Simulation summary

formula, system, method, remark, result
"freestanding (100)-oriented ZrO2 thin film 6 cation layers thick, cut from the ferroelectric orthorhombic Pca2_1 phase", "uncapped clean surfaces, c-axis polar", r²SCAN+rVV10, not checked against measurements, avg. bond length of surface O (CN = 2) 2.02 Å; Bader partial charge averaged over surface oxygen atoms bridging 2 cations -1.27 e; avg. bond length of surface O (CN = 3) 2.10 Å; Bader partial charge averaged over surface oxygen atoms bridging 3 cations -1.32 e; avg. bond length of surface O (CN = 4) 2.24 Å; Bader partial charge averaged over surface oxygen atoms bridging 4 cations -1.35 e
"freestanding (111)-oriented HfO2 thin film 5 cation layers thick, cut from the ferroelectric orthorhombic Pca2_1 phase", "polar c axis, +3% in-plane biaxial strain, unpassivated", r²SCAN+rVV10, not checked against measurements, average metal–oxygen bond distance for O bonded to 2 cations at the positively poled surface 2.01 Å; mean QTAIM charge of O with 2 nearest-neighbour cations at the polarisation's positive face -1.28 e; average metal–oxygen bond distance for O bonded to 3 cations at the positively poled surface 2.15 Å; mean QTAIM charge of O with 3 nearest-neighbour cations at the polarisation's positive face -1.33 e; average metal–oxygen bond distance for O bonded to 4 cations at the positively poled surface 2.20 Å; mean QTAIM charge of O with 4 nearest-neighbour cations at the polarisation's positive face -1.35 e
"freestanding (001)-oriented Hf0.5Zr0.5O2 thin film 6 cation layers thick, cut from the ferroelectric orthorhombic Pca2_1 phase", "polar c axis, alternating Hf and Zr planes, relaxed in-plane lattice parameters, as-cut areas used, clean surfaces labeled by the as-cut polarization", r²SCAN+rVV10, "not checked against measurements; the film left that phase as it relaxed, and what it became depends on the search", average metal–oxygen bond distance for O bonded to 2 cations at the positively poled surface 1.98 Å; mean QTAIM charge of O with 2 nearest-neighbour cations at the polarisation's positive face -1.24 e; average metal–oxygen bond distance for O bonded to 4 cations at the positively poled surface 2.22 Å; mean QTAIM charge of O with 4 nearest-neighbour cations at the polarisation's positive face -1.37 e